First-principles data

ordered Cs0.5Rb0.5HCl2 (space group I422, #97)
functional: PBEsol
wavenumber of the lowest-lying optical phonon at the Brillouin zone centre (negative if imaginary): 38.12 cm-1

In5Y4Ba (space group P4/mmm, #123), (110)-oriented surface, thickness t = 8.0 Å
functional: r2SCAN
E_surf: 0.81 J m⁻²